monoclinic Ba2P7I (P2_1/m) / r2SCAN+rVV10 / density 3.59 g/cm³ / energy above competing phases 119 meV/atom / cohesive energy 3.83 eV/atom
tetragonal Lu2MgNiCd (P4mm) / r2SCAN / density 8.56 g/cm³ / energy above competing phases 20 meV/atom / cohesive energy 3.52 eV/atom / states at Fermi level 0.45 per eV per atom
orthorhombic RhGeAs (Pmn2_1) / r2SCAN / density 8.20 g/cm³ / energy above competing phases 41 meV/atom / cohesive energy 4.49 eV/atom / states at Fermi level 0.23 per eV per atom
CdAs2O6 (P-31m) / r2SCAN / density 5.97 g/cm³ / energy above competing phases -70 meV/atom / cohesive energy 4.06 eV/atom
rhombohedral PbFeO3 (R3) / r2SCAN+U / density 8.38 g/cm³ / energy above competing phases 77 meV/atom
trigonal Rb3NaW2O8 (P-3m1) / r2SCAN / density 4.98 g/cm³ / energy above competing phases 1 meV/atom / cohesive energy 5.36 eV/atom
hexagonal Ta2CdC (P6_3/mmc) / r2SCAN+rVV10 / density 13.19 g/cm³ / cohesive energy 6.84 eV/atom / states at Fermi level 0.247 per eV per atom
tetragonal SrIr2Al4 (I4/mcm) / r2SCAN / density 7.86 g/cm³ / energy above competing phases -1 meV/atom / cohesive energy 5.14 eV/atom / states at Fermi level 0.38 per eV per atom
cubic HoAl3 (Pm-3m) / r2SCAN / density 5.44 g/cm³ / energy above competing phases 13 meV/atom / states at Fermi level 0.29 per eV per atom [experiment: density 5.324 g/cm³ (cubic, X-ray density)]
monoclinic Gd5P7 (C2/m) / r2SCAN / density 6.24 g/cm³ / energy above competing phases 111 meV/atom / cohesive energy 5.04 eV/atom / states at Fermi level 0.24 per eV per atom
RaBaPtTe (F-43m) / r2SCAN / density 8.23 g/cm³ / energy above competing phases 226 meV/atom / cohesive energy 4.09 eV/atom
KNb2S4 (Pmm2) / r2SCAN / density 3.68 g/cm³ / energy above competing phases -58 meV/atom / cohesive energy 5.10 eV/atom / states at Fermi level 0.38 per eV per atom
Ba2Pt2BCl2 (I4/mmm) / r2SCAN+rVV10 / density 7.47 g/cm³ / energy above competing phases 59 meV/atom / cohesive energy 5.32 eV/atom / states at Fermi level 0.28 per eV per atom
cubic IrPdCuSn (F-43m) / PBE / density 12.83 g/cm³ / energy above competing phases 80 meV/atom / cohesive energy 4.61 eV/atom / states at Fermi level 0.50 per eV per atom
orthorhombic calcium orthosilicate (Pna2_1) / r2SCAN / density 3.17 g/cm³ / cohesive energy 6.19 eV/atom [experiment: density 3.14 g/cm³ (α'L)]
AgLa3O5 (Pm) / r2SCAN / density 6.16 g/cm³ / energy above competing phases 41 meV/atom / cohesive energy 6.28 eV/atom